Relaxed structures from a DFT study of Ca on Ga's site next to P on N's site in GaN (P63mc)

They can include metastable forms and reference structures, such as a clean host or a free molecule. Learned potentials proposed many of the starting structures, and made any amorphous part.

A periodic cell (CaGa149N149P, charge +1), relaxed in DD-r2SCAN (18.4% exact exchange):
300
Lattice="15.8551 0 0 -7.9275 13.7309 0 0 0 15.4707" pbc="T T T"
Ga 9.51 1.83 0.003
Ga 7.951 4.601 0.005
Ga 1.564 4.699 0
Ga 4.805 4.716 0.017
Ga -3.166 7.29 0.002
Ga 9.512 7.292 0.001
Ga 3.176 7.375 0.003
Ga 6.363 7.36 0.003
Ga -4.738 9.929 0.013
Ga 7.919 10.04 0
Ga 4.745 10.065 0.003
Ga -3.216 12.696 0.02
Ga -0.019 12.803 0.007
Ga 6.496 1.957 0.081
Ga -6.299 12.518 0.124
Ga 3.314 2.287 0.313
N 9.501 1.827 1.942
N 12.685 1.822 1.939
N -1.576 4.569 1.941
N 7.924 4.572 1.944
N 11.099 4.564 1.941
N -3.17 7.306 1.946
N -0.006 7.331 1.939
N 3.175 7.339 1.948
N 6.353 7.332 1.945
N 9.514 7.308 1.944
N -1.594 10.069 1.939
N 1.58 10.075 1.941
N 4.757 10.07 1.947
N 7.933 10.064 1.945
N -3.183 12.815 1.949
N -0.011 12.817 1.945
N 3.165 12.815 1.939
N 6.343 12.806 1.946
N 6.332 1.836 1.953
N 1.598 4.599 1.955
N 4.764 4.607 1.96
N -4.752 10.038 1.956
N -6.333 12.771 2.02
N 0.03 1.818 2.096
N 3.219 1.908 2.122
Ga 1.589 0.906 2.638
Ga 4.775 0.895 2.634
Ga 7.943 0.901 2.598
Ga 11.105 0.914 2.576
Ga 14.283 0.916 2.59
Ga 0.009 3.652 2.594
Ga 6.339 3.691 2.609
Ga 9.518 3.658 2.582
Ga 12.695 3.651 2.57
Ga -1.58 6.395 2.577
Ga 1.58 6.434 2.584
Ga 4.763 6.448 2.594
Ga 7.929 6.409 2.587
Ga 11.102 6.393 2.58
Ga -3.163 9.129 2.588
Ga 9.51 9.135 2.587
Ga -0.003 9.157 2.576
Ga 3.167 9.168 2.584
Ga 6.341 9.161 2.584
Ga -4.743 11.856 2.626
Ga -1.585 11.889 2.586
Ga 1.586 11.901 2.578
Ga 4.752 11.903 2.579
Ga 7.904 11.884 2.616
Ga 3.172 3.765 2.7
N 7.925 0.915 4.527
N 11.094 0.915 4.519
N 14.26 0.907 4.542
N 0.007 3.677 4.546
N 6.342 3.664 4.535
N 9.511 3.659 4.522
N 12.686 3.658 4.518
N -1.583 6.406 4.521
N 1.587 6.422 4.526
N 4.76 6.421 4.53
N 7.926 6.404 4.526
N 11.098 6.401 4.521
N -3.166 9.143 4.526
N 9.511 9.144 4.525
N -0.001 9.158 4.519
N 3.168 9.161 4.524
N 6.341 9.156 4.524
N -1.584 11.896 4.523
N 1.581 11.903 4.52
N 4.751 11.9 4.521
N 7.923 11.894 4.548
N 1.612 0.901 4.572
N 4.772 0.908 4.556
N 3.176 3.693 4.602
N -4.745 11.882 4.551
Ga -0.001 1.832 5.142
Ga 3.181 1.836 5.182
Ga 6.353 1.835 5.176
Ga 9.517 1.83 5.16
Ga 12.682 1.828 5.157
Ga -1.587 4.576 5.158
Ga 1.567 4.603 5.186
Ga 4.775 4.603 5.188
Ga 7.936 4.578 5.166
Ga 11.103 4.571 5.153
Ga -3.169 7.312 5.156
Ga -0.005 7.329 5.156
Ga 3.169 7.335 5.163
Ga 6.347 7.331 5.164
Ga 9.516 7.314 5.16
Ga -4.754 10.045 5.164
Ga -1.585 10.063 5.159
Ga 1.582 10.073 5.157
Ga 4.755 10.073 5.157
Ga 7.927 10.06 5.163
Ga -6.338 12.801 5.175
Ga -3.162 12.802 5.175
Ga 0 12.812 5.162
Ga 3.168 12.816 5.154
Ga 6.332 12.815 5.165
N -0.002 1.832 7.098
N 3.178 1.836 7.122
N 6.35 1.836 7.109
N 9.51 1.829 7.101
N 12.678 1.829 7.101
N -1.59 4.577 7.102
N 1.577 4.593 7.116
N 4.774 4.592 7.115
N 7.93 4.575 7.106
N 11.095 4.573 7.096
N -3.172 7.316 7.097
N -0.003 7.328 7.098
N 3.172 7.329 7.103
N 6.346 7.326 7.104
N 9.513 7.315 7.1
N -4.756 10.052 7.1
N -1.587 10.067 7.1
N 1.582 10.072 7.1
N 4.756 10.069 7.099
N 7.928 10.057 7.098
N -6.341 12.806 7.114
N -3.166 12.807 7.105
N -0.002 12.816 7.103
N 3.166 12.815 7.097
N 6.335 12.812 7.104
Ga 1.577 0.914 7.721
Ga 4.769 0.908 7.721
Ga 7.931 0.913 7.74
Ga 11.096 0.912 7.731
Ga 14.266 0.915 7.724
Ga -0.005 3.662 7.729
Ga 3.174 3.687 7.71
Ga 6.348 3.665 7.745
Ga 9.516 3.659 7.736
Ga 12.681 3.661 7.728
Ga -1.585 6.407 7.73
Ga 1.582 6.424 7.738
Ga 4.759 6.423 7.741
Ga 7.928 6.407 7.737
Ga 11.099 6.401 7.732
Ga -3.168 9.142 7.732
Ga 9.511 9.143 7.733
Ga -0.001 9.155 7.735
Ga 3.169 9.16 7.733
Ga 6.34 9.155 7.735
Ga -4.751 11.881 7.717
Ga -1.581 11.892 7.737
Ga 1.585 11.9 7.735
Ga 4.749 11.899 7.731
Ga 7.917 11.887 7.716
N 3.178 3.701 9.64
N 7.912 11.881 9.649
N 1.58 0.912 9.68
N 4.773 0.901 9.659
N 7.923 0.914 9.687
N 11.088 0.911 9.673
N 14.262 0.911 9.673
N 0 3.666 9.677
N 6.341 3.66 9.69
N 9.51 3.658 9.681
N 12.679 3.661 9.667
N -1.584 6.409 9.671
N 1.583 6.424 9.677
N 4.758 6.422 9.681
N 7.925 6.403 9.68
N 11.097 6.4 9.675
N -3.167 9.142 9.674
N 9.508 9.142 9.675
N -0.002 9.156 9.678
N 3.167 9.162 9.675
N 6.339 9.155 9.677
N -4.746 11.873 9.652
N -1.584 11.893 9.679
N 1.58 11.902 9.679
N 4.746 11.899 9.672
Ga 3.195 1.869 10.192
Ga -6.345 12.77 10.231
Ga -0.025 1.841 10.29
Ga 6.342 1.829 10.305
Ga 9.511 1.829 10.311
Ga 12.671 1.832 10.295
Ga -1.595 4.581 10.298
Ga 1.588 4.594 10.29
Ga 4.76 4.596 10.303
Ga 7.931 4.576 10.313
Ga 11.099 4.572 10.311
Ga -3.171 7.312 10.307
Ga -0.005 7.327 10.311
Ga 3.169 7.335 10.309
Ga 6.346 7.329 10.309
Ga 9.514 7.313 10.309
Ga -4.756 10.044 10.299
Ga -1.589 10.061 10.31
Ga 1.582 10.072 10.31
Ga 4.753 10.071 10.308
Ga 7.926 10.06 10.307
Ga -3.177 12.796 10.285
Ga -0.003 12.811 10.311
Ga 3.167 12.814 10.311
Ga 6.337 12.803 10.291
N 3.217 1.908 12.108
N 12.66 1.834 12.228
N -1.599 4.58 12.232
N 1.604 4.604 12.23
N -3.174 7.308 12.249
N -4.758 10.03 12.24
N 4.754 10.068 12.25
N -6.339 12.756 12.162
N -3.195 12.797 12.238
N 6.342 12.788 12.227
N -0.012 1.836 12.278
N 6.321 1.828 12.278
N 9.495 1.826 12.259
N 4.768 4.606 12.252
N 7.923 4.571 12.261
N 11.094 4.566 12.256
N -0.007 7.328 12.255
N 3.173 7.34 12.252
N 6.351 7.333 12.252
N 9.512 7.306 12.253
N -1.595 10.068 12.256
N 1.578 10.076 12.255
N 7.932 10.062 12.255
N -0.015 12.815 12.26
N 3.165 12.815 12.256
Ga 1.634 0.91 12.543
Ga 4.715 0.91 12.772
Ga 7.915 0.91 12.875
Ga 11.089 0.914 12.887
Ga 14.212 0.88 12.867
Ga 0.007 3.723 12.874
Ga 3.18 3.699 12.856
Ga 6.333 3.673 12.872
Ga 9.512 3.657 12.887
Ga 12.687 3.654 12.885
Ga -1.588 6.403 12.891
Ga 1.587 6.432 12.885
Ga 4.76 6.44 12.88
Ga 7.925 6.406 12.882
Ga 11.1 6.395 12.887
Ga -3.169 9.129 12.884
Ga 9.508 9.132 12.885
Ga -0.005 9.158 12.887
Ga 3.167 9.167 12.887
Ga 6.34 9.162 12.882
Ga -4.769 11.844 12.866
Ga -1.599 11.895 12.879
Ga 1.579 11.902 12.889
Ga 4.751 11.895 12.888
Ga 7.929 11.896 12.868
P 2.459 0.666 14.658
N 4.259 0.755 14.722
N 14.082 0.793 14.753
N 7.871 0.912 14.832
N 11.043 0.911 14.829
N 6.323 3.684 14.836
N 9.502 3.654 14.836
N 12.69 3.65 14.831
N 0.03 3.87 14.766
N 3.223 3.861 14.821
N -1.592 6.424 14.831
N 7.918 6.404 14.831
N 11.095 6.388 14.834
N 1.601 6.499 14.828
N 4.779 6.491 14.827
N -3.148 9.102 14.828
N 9.497 9.111 14.834
N -0.007 9.176 14.831
N 3.162 9.182 14.83
N 6.339 9.169 14.829
N -4.723 11.704 14.828
N -1.606 11.908 14.831
N 1.562 11.913 14.834
N 4.725 11.865 14.83
N 7.926 11.887 14.832
Ca 0.136 1.739 15.325
Ga 12.66 1.807 15.458
Ga -1.573 4.59 15.46
Ga 11.11 4.56 15.467
Ga -0.014 7.347 15.461
Ga -1.594 10.056 15.466
Ga 1.577 10.082 15.467
Ga 3.161 12.813 15.462
Ga 6.295 12.787 15.468

A periodic cell (CaGa149N149P, net moment 1 μB), relaxed in DD-r2SCAN (18.4% exact exchange):
300
Lattice="15.8551 0 0 -7.9275 13.7309 0 0 0 15.4707" pbc="T T T"
Ga 6.371 1.836 -0.001
Ga 9.483 1.836 -0.001
Ga 7.927 4.584 -0.001
Ga -3.191 7.346 -0.001
Ga 3.19 7.346 -0.001
Ga 6.347 7.32 -0.001
Ga 9.507 7.32 -0.001
Ga -4.747 10.041 -0.001
Ga 4.746 10.041 -0.001
N 3.273 1.831 1.945
N 6.374 1.841 1.944
N 9.48 1.841 1.944
N 12.58 1.831 1.945
N 4.762 4.581 1.946
N 7.927 4.583 1.944
N 11.092 4.581 1.946
N -1.638 4.666 1.945
N 1.637 4.666 1.945
N -3.197 7.346 1.944
N -0.001 7.338 1.945
N 3.196 7.346 1.944
N 6.347 7.32 1.944
N 9.507 7.32 1.944
N -4.75 10.036 1.944
N 4.748 10.036 1.944
N -1.587 10.069 1.943
N 1.586 10.069 1.943
N 7.927 10.062 1.946
N -6.291 12.726 1.945
N 6.29 12.726 1.945
N -3.159 12.808 1.945
N -0.001 12.817 1.943
N 3.158 12.808 1.945
P -0.001 1.831 2.065
Ga 1.853 0.761 2.633
Ga 14.001 0.761 2.633
Ga 4.83 0.908 2.584
Ga 7.927 0.912 2.586
Ga 11.024 0.908 2.584
Ga 3.177 3.666 2.58
Ga 6.347 3.667 2.578
Ga 9.507 3.667 2.578
Ga 12.676 3.666 2.58
Ga -0.001 3.971 2.633
Ga 4.763 6.41 2.578
Ga 7.927 6.408 2.579
Ga 11.09 6.41 2.578
Ga -1.616 6.475 2.584
Ga 1.615 6.475 2.584
Ga 6.343 9.146 2.578
Ga 9.511 9.146 2.578
Ga -3.169 9.156 2.586
Ga -0.001 9.165 2.576
Ga 3.167 9.156 2.586
Ga -4.714 11.84 2.584
Ga 4.712 11.84 2.584
Ga -1.577 11.895 2.576
Ga 1.575 11.895 2.576
Ga 7.927 11.892 2.58
N 4.77 0.912 4.53
N 7.927 0.912 4.529
N 11.084 0.912 4.53
N 3.17 3.661 4.529
N 6.344 3.662 4.523
N 9.51 3.662 4.523
N 12.684 3.661 4.529
N -1.59 6.422 4.53
N 1.589 6.422 4.53
N 4.757 6.41 4.523
N 7.927 6.408 4.524
N 11.097 6.41 4.523
N -3.169 9.156 4.529
N -0.001 9.158 4.522
N 3.167 9.156 4.529
N 6.34 9.152 4.523
N 9.513 9.152 4.523
N -4.747 11.89 4.53
N -1.582 11.898 4.522
N 1.581 11.898 4.522
N 4.746 11.89 4.53
N 7.927 11.901 4.529
N 1.624 0.893 4.561
N 14.23 0.893 4.561
N -0.001 3.707 4.561
Ga -0.001 1.831 5.127
Ga 3.196 1.838 5.181
Ga 6.35 1.834 5.164
Ga 9.504 1.834 5.164
Ga 12.657 1.838 5.181
Ga -1.605 4.596 5.181
Ga 1.604 4.596 5.181
Ga 4.762 4.581 5.154
Ga 7.927 4.579 5.158
Ga 11.092 4.581 5.154
Ga -3.178 7.329 5.164
Ga -0.001 7.332 5.161
Ga 3.177 7.329 5.164
Ga 6.343 7.322 5.158
Ga 9.511 7.322 5.158
Ga -4.756 10.061 5.164
Ga -1.584 10.071 5.16
Ga 1.583 10.071 5.16
Ga 4.754 10.061 5.164
Ga 7.927 10.062 5.154
Ga -6.336 12.789 5.181
Ga -3.164 12.811 5.161
Ga -0.001 12.813 5.16
Ga 3.162 12.811 5.161
Ga 6.334 12.789 5.181
N -0.001 1.831 7.081
N 3.174 1.831 7.118
N 6.344 1.833 7.104
N 9.51 1.833 7.104
N 12.68 1.831 7.118
N -1.588 4.58 7.118
N 1.587 4.58 7.118
N 4.76 4.58 7.097
N 7.927 4.578 7.101
N 11.094 4.58 7.097
N -3.175 7.324 7.104
N -0.001 7.327 7.101
N 3.174 7.324 7.104
N 6.342 7.323 7.101
N 9.511 7.323 7.101
N -4.758 10.066 7.104
N -1.586 10.07 7.103
N 1.584 10.07 7.103
N 4.757 10.066 7.104
N 7.927 10.065 7.097
N -6.341 12.812 7.118
N -3.168 12.814 7.101
N -0.001 12.815 7.103
N 3.167 12.814 7.101
N 6.34 12.812 7.118
Ga 1.579 0.919 7.742
Ga 4.764 0.911 7.737
Ga 7.927 0.914 7.737
Ga 11.09 0.911 7.737
Ga 14.275 0.919 7.742
Ga -0.001 3.655 7.742
Ga 3.18 3.667 7.736
Ga 6.343 3.664 7.736
Ga 9.511 3.664 7.736
Ga 12.674 3.667 7.736
Ga -1.586 6.417 7.737
Ga 1.585 6.417 7.737
Ga 4.759 6.408 7.736
Ga 7.927 6.408 7.736
Ga 11.095 6.408 7.736
Ga -3.171 9.155 7.737
Ga -0.001 9.157 7.739
Ga 3.169 9.155 7.737
Ga 6.342 9.151 7.736
Ga 9.511 9.151 7.736
Ga -4.749 11.895 7.737
Ga -1.584 11.899 7.739
Ga 1.583 11.899 7.739
Ga 4.748 11.895 7.737
Ga 7.927 11.89 7.736
N 1.578 0.92 9.695
N 4.764 0.911 9.673
N 7.927 0.914 9.677
N 11.09 0.911 9.673
N 14.276 0.92 9.695
N -0.001 3.653 9.695
N 3.18 3.667 9.669
N 6.343 3.663 9.678
N 9.511 3.663 9.678
N 12.674 3.667 9.669
N -1.586 6.417 9.673
N 1.585 6.417 9.673
N 4.758 6.408 9.678
N 7.927 6.408 9.679
N 11.096 6.408 9.678
N -3.17 9.155 9.677
N -0.001 9.156 9.68
N 3.169 9.155 9.677
N 6.342 9.152 9.678
N 9.512 9.152 9.678
N -4.749 11.895 9.673
N -1.585 11.899 9.68
N 1.583 11.899 9.68
N 4.748 11.895 9.673
N 7.927 11.889 9.669
Ga 3.185 1.837 10.293
Ga 6.345 1.832 10.311
Ga 9.509 1.832 10.311
Ga 12.669 1.837 10.293
Ga -1.599 4.587 10.293
Ga 1.597 4.587 10.293
Ga 4.761 4.58 10.317
Ga 7.927 4.578 10.314
Ga 11.093 4.58 10.317
Ga -3.175 7.326 10.311
Ga -0.001 7.326 10.315
Ga 3.173 7.326 10.311
Ga 6.342 7.323 10.314
Ga 9.512 7.323 10.314
Ga -4.757 10.066 10.311
Ga -1.586 10.07 10.314
Ga 1.585 10.07 10.314
Ga 4.755 10.066 10.311
Ga 7.927 10.064 10.317
Ga -6.341 12.8 10.293
Ga -3.169 12.814 10.315
Ga -0.001 12.815 10.314
Ga 3.168 12.814 10.315
Ga 6.339 12.8 10.293
Ga -0.001 1.831 10.372
N 3.211 1.846 12.222
N 6.351 1.836 12.25
N 9.502 1.836 12.25
N 12.643 1.846 12.222
N -1.619 4.605 12.222
N 1.618 4.605 12.222
N -3.181 7.329 12.25
N 3.18 7.329 12.25
N -4.757 10.058 12.25
N 4.755 10.058 12.25
N -6.335 12.773 12.222
N 6.334 12.773 12.222
N 4.762 4.581 12.259
N 7.927 4.579 12.256
N 11.092 4.581 12.259
N -0.001 7.325 12.257
N 6.343 7.322 12.256
N 9.51 7.322 12.256
N -1.586 10.069 12.255
N 1.585 10.069 12.255
N 7.927 10.062 12.259
N -3.17 12.814 12.257
N -0.001 12.815 12.255
N 3.168 12.814 12.257
N -0.001 1.831 12.372
Ga 1.689 0.855 12.845
Ga 14.165 0.855 12.845
Ga -0.001 3.782 12.845
Ga 4.778 0.915 12.893
Ga 7.927 0.915 12.888
Ga 11.076 0.915 12.893
Ga 3.175 3.664 12.888
Ga 6.345 3.663 12.892
Ga 9.509 3.663 12.892
Ga 12.679 3.664 12.888
Ga -1.597 6.427 12.893
Ga 1.596 6.427 12.893
Ga 4.758 6.41 12.892
Ga 7.927 6.408 12.89
Ga 11.095 6.41 12.892
Ga -3.172 9.154 12.888
Ga -0.001 9.157 12.892
Ga 3.17 9.154 12.888
Ga 6.341 9.151 12.892
Ga 9.513 9.151 12.892
Ga -4.746 11.881 12.893
Ga -1.584 11.899 12.892
Ga 1.582 11.899 12.892
Ga 4.745 11.881 12.893
Ga 7.927 11.895 12.888
N 1.878 0.746 14.737
N 13.976 0.746 14.737
N -0.001 4 14.737
N 4.832 0.909 14.831
N 7.927 0.911 14.828
N 11.021 0.909 14.831
N 3.168 3.66 14.84
N 6.346 3.667 14.837
N 9.508 3.667 14.837
N 12.686 3.66 14.84
N 4.763 6.409 14.837
N 7.927 6.408 14.833
N 11.091 6.409 14.837
N -1.619 6.477 14.831
N 1.617 6.477 14.831
N 6.343 9.147 14.837
N 9.51 9.147 14.837
N -3.167 9.156 14.828
N -0.001 9.165 14.834
N 3.166 9.156 14.828
N -4.713 11.837 14.831
N 4.712 11.837 14.831
N -1.577 11.895 14.834
N 1.576 11.895 14.834
N 7.927 11.903 14.84
Ca -0.001 1.831 14.936
Ga 3.243 1.809 15.458
Ga 12.61 1.809 15.458
Ga 4.758 4.578 15.469
Ga 11.096 4.578 15.469
Ga -1.604 4.651 15.458
Ga 1.602 4.651 15.458
Ga -0.001 7.335 15.459
Ga -1.586 10.069 15.465
Ga 1.585 10.069 15.465
Ga 7.927 10.067 15.469
Ga -6.287 12.763 15.458
Ga -3.162 12.81 15.459
Ga -0.001 12.816 15.465
Ga 3.16 12.81 15.459
Ga 6.286 12.763 15.458

A periodic cell (CaGa149N149P, charge -1), relaxed in DD-r2SCAN (18.4% exact exchange):
300
Lattice="15.8551 0 0 -7.9275 13.7309 0 0 0 15.4707" pbc="T T T"
Ga 6.367 1.835 0.003
Ga 9.487 1.835 0.003
Ga 4.75 4.574 -0.001
Ga 7.927 4.582 0
Ga 11.103 4.574 -0.001
Ga -3.188 7.343 0.003
Ga 3.187 7.343 0.003
Ga 6.346 7.32 0
Ga 9.508 7.32 0
Ga -4.749 10.045 0.003
Ga 4.747 10.045 0.003
Ga 7.927 10.076 -0.001
P -0.001 1.831 1.877
N 3.262 1.825 1.949
N 6.371 1.838 1.947
N 9.483 1.838 1.947
N 12.592 1.825 1.949
N 4.759 4.579 1.946
N 7.927 4.582 1.945
N 11.094 4.579 1.946
N -1.627 4.659 1.949
N 1.626 4.659 1.949
N -3.193 7.345 1.947
N -0.001 7.339 1.945
N 3.192 7.345 1.947
N 6.346 7.321 1.945
N 9.508 7.321 1.945
N -4.749 10.04 1.947
N 4.748 10.04 1.947
N -1.587 10.069 1.944
N 1.585 10.069 1.944
N 7.927 10.065 1.946
N -6.292 12.739 1.949
N 6.291 12.739 1.949
N -3.158 12.808 1.945
N -0.001 12.816 1.944
N 3.157 12.808 1.945
Ga 1.766 0.811 2.643
Ga 14.088 0.811 2.643
Ga 4.811 0.909 2.583
Ga 7.927 0.912 2.585
Ga 11.043 0.909 2.583
Ga 3.165 3.658 2.574
Ga 6.343 3.665 2.576
Ga 9.51 3.665 2.576
Ga 12.689 3.658 2.574
Ga -0.001 3.871 2.643
Ga 4.76 6.408 2.576
Ga 7.927 6.408 2.578
Ga 11.094 6.408 2.576
Ga -1.608 6.458 2.583
Ga 1.607 6.458 2.583
Ga -3.169 9.155 2.585
Ga -0.001 9.162 2.575
Ga 3.168 9.155 2.585
Ga 6.343 9.151 2.576
Ga 9.51 9.151 2.576
Ga -4.724 11.856 2.583
Ga -1.579 11.896 2.575
Ga 1.578 11.896 2.575
Ga 4.723 11.856 2.583
Ga 7.927 11.907 2.574
N 4.773 0.912 4.531
N 7.927 0.912 4.529
N 11.081 0.912 4.531
N 3.17 3.661 4.529
N 6.344 3.662 4.523
N 9.51 3.662 4.523
N 12.684 3.661 4.529
N -1.591 6.424 4.531
N 1.59 6.424 4.531
N 4.758 6.41 4.523
N 7.927 6.408 4.524
N 11.096 6.41 4.523
N -3.168 9.156 4.529
N -0.001 9.159 4.523
N 3.167 9.156 4.529
N 6.34 9.151 4.523
N 9.513 9.151 4.523
N -4.745 11.887 4.531
N -1.582 11.898 4.523
N 1.58 11.898 4.523
N 4.744 11.887 4.531
N 7.927 11.901 4.529
N 1.634 0.887 4.584
N 14.22 0.887 4.584
N -0.001 3.718 4.584
Ga -0.001 1.831 5.089
Ga 4.758 4.578 5.15
Ga 11.095 4.578 5.15
Ga 7.927 10.067 5.15
Ga 3.193 1.834 5.179
Ga 6.349 1.833 5.16
Ga 9.505 1.833 5.16
Ga 12.661 1.834 5.179
Ga -1.6 4.595 5.179
Ga 1.599 4.595 5.179
Ga 7.927 4.578 5.156
Ga -3.177 7.328 5.16
Ga -0.001 7.33 5.157
Ga 3.176 7.328 5.16
Ga 6.343 7.322 5.156
Ga 9.511 7.322 5.156
Ga -4.755 10.062 5.16
Ga -1.584 10.07 5.159
Ga 1.583 10.07 5.159
Ga 4.754 10.062 5.16
Ga -6.334 12.795 5.179
Ga -3.165 12.812 5.157
Ga -0.001 12.813 5.159
Ga 3.164 12.812 5.157
Ga 6.333 12.795 5.179
N -0.001 1.831 7.07
N 3.18 1.833 7.119
N 6.346 1.834 7.102
N 9.508 1.834 7.102
N 12.673 1.833 7.119
N -1.593 4.584 7.119
N 1.592 4.584 7.119
N 4.763 4.581 7.094
N 7.927 4.579 7.101
N 11.09 4.581 7.094
N -3.176 7.326 7.102
N -0.001 7.329 7.1
N 3.175 7.326 7.102
N 6.343 7.322 7.101
N 9.511 7.322 7.101
N -4.757 10.064 7.102
N -1.586 10.07 7.103
N 1.584 10.07 7.103
N 4.756 10.064 7.102
N 7.927 10.061 7.094
N -6.34 12.805 7.119
N -3.167 12.813 7.1
N -0.001 12.815 7.103
N 3.165 12.813 7.1
N 6.338 12.805 7.119
Ga 1.577 0.92 7.724
Ga 4.765 0.911 7.733
Ga 7.927 0.915 7.737
Ga 11.089 0.911 7.733
Ga 14.276 0.92 7.724
Ga -0.001 3.653 7.724
Ga 3.181 3.668 7.729
Ga 6.343 3.664 7.735
Ga 9.511 3.664 7.735
Ga 12.673 3.668 7.729
Ga -1.587 6.418 7.733
Ga 1.585 6.418 7.733
Ga 4.758 6.408 7.735
Ga 7.927 6.408 7.736
Ga 11.095 6.408 7.735
Ga -3.171 9.154 7.737
Ga -0.001 9.156 7.738
Ga 3.17 9.154 7.737
Ga 6.342 9.152 7.735
Ga 9.511 9.152 7.735
Ga -4.749 11.895 7.733
Ga -1.584 11.899 7.738
Ga 1.583 11.899 7.738
Ga 4.748 11.895 7.733
Ga 7.927 11.888 7.729
N 1.582 0.917 9.68
N 4.768 0.909 9.669
N 7.927 0.914 9.678
N 11.085 0.909 9.669
N 14.272 0.917 9.68
N -0.001 3.658 9.68
N 3.184 3.669 9.661
N 6.343 3.663 9.678
N 9.511 3.663 9.678
N 12.67 3.67 9.661
N -1.587 6.422 9.669
N 1.585 6.422 9.669
N 4.758 6.409 9.678
N 7.927 6.408 9.679
N 11.096 6.409 9.678
N -3.17 9.155 9.678
N -0.001 9.156 9.681
N 3.169 9.155 9.678
N 6.341 9.152 9.678
N 9.512 9.152 9.678
N -4.745 11.893 9.669
N -1.584 11.899 9.681
N 1.583 11.899 9.681
N 4.744 11.893 9.669
N 7.927 11.884 9.661
Ga -0.001 1.831 10.346
Ga 3.186 1.838 10.278
Ga 6.344 1.832 10.313
Ga 9.509 1.832 10.313
Ga 12.667 1.838 10.278
Ga -1.601 4.587 10.278
Ga 1.599 4.587 10.278
Ga 4.76 4.58 10.317
Ga 7.927 4.577 10.315
Ga 11.094 4.58 10.317
Ga -3.174 7.325 10.313
Ga -0.001 7.325 10.316
Ga 3.172 7.325 10.313
Ga 6.342 7.323 10.315
Ga 9.512 7.323 10.315
Ga -4.756 10.066 10.313
Ga -1.586 10.069 10.315
Ga 1.585 10.069 10.315
Ga 4.755 10.066 10.313
Ga 7.927 10.064 10.317
Ga -6.341 12.798 10.278
Ga -3.17 12.814 10.316
Ga -0.001 12.816 10.315
Ga 3.168 12.814 10.316
Ga 6.34 12.798 10.278
N 3.218 1.85 12.203
N 12.636 1.85 12.203
N -1.627 4.609 12.203
N 1.625 4.609 12.203
N -6.335 12.765 12.203
N 6.334 12.765 12.203
N -0.001 1.831 12.325
N 6.351 1.835 12.251
N 9.502 1.835 12.251
N 4.763 4.581 12.259
N 7.927 4.579 12.257
N 11.091 4.581 12.259
N -3.181 7.33 12.251
N -0.001 7.324 12.257
N 3.179 7.33 12.251
N 6.343 7.322 12.257
N 9.511 7.322 12.257
N -4.756 10.058 12.251
N -1.586 10.069 12.257
N 1.585 10.069 12.257
N 4.755 10.058 12.251
N 7.927 10.061 12.259
N -3.171 12.815 12.257
N -0.001 12.815 12.257
N 3.17 12.815 12.257
Ga 1.697 0.851 12.811
Ga 14.157 0.851 12.811
Ga -0.001 3.791 12.811
Ga 4.773 0.918 12.897
Ga 7.927 0.916 12.892
Ga 11.081 0.918 12.897
Ga 3.172 3.662 12.886
Ga 6.344 3.662 12.894
Ga 9.51 3.662 12.894
Ga 12.682 3.662 12.886
Ga -1.597 6.421 12.897
Ga 1.595 6.421 12.897
Ga 4.757 6.409 12.894
Ga 7.927 6.408 12.892
Ga 11.096 6.409 12.894
Ga -3.172 9.154 12.892
Ga -0.001 9.155 12.894
Ga 3.171 9.154 12.892
Ga 6.341 9.152 12.894
Ga 9.513 9.152 12.894
Ga -4.751 11.884 12.897
Ga -1.585 11.9 12.895
Ga 1.584 11.9 12.895
Ga 4.749 11.884 12.897
Ga 7.927 11.899 12.886
N 1.898 0.735 14.686
N 13.956 0.735 14.686
N -0.001 4.023 14.686
N 4.829 0.912 14.833
N 7.927 0.912 14.831
N 11.025 0.912 14.833
Ca -0.001 1.831 14.836
N 3.164 3.658 14.835
N 6.345 3.667 14.838
N 9.508 3.667 14.838
N 12.689 3.658 14.835
N 4.763 6.409 14.838
N 7.927 6.408 14.834
N 11.091 6.409 14.838
N -1.62 6.473 14.833
N 1.619 6.473 14.833
N 6.344 9.148 14.838
N 9.51 9.148 14.838
N -3.169 9.156 14.831
N -0.001 9.163 14.835
N 3.167 9.156 14.831
N -4.718 11.838 14.833
N 4.717 11.838 14.833
N -1.578 11.895 14.835
N 1.577 11.895 14.835
N 7.927 11.907 14.835
Ga 3.221 1.803 15.465
Ga 12.633 1.803 15.465
Ga -1.588 4.634 15.465
Ga 1.586 4.634 15.465
Ga -0.001 7.328 15.46
Ga -1.587 10.069 15.467
Ga 1.585 10.069 15.467
Ga -6.294 12.786 15.465
Ga -3.167 12.813 15.46
Ga -0.001 12.816 15.467
Ga 3.166 12.813 15.46
Ga 6.292 12.786 15.465
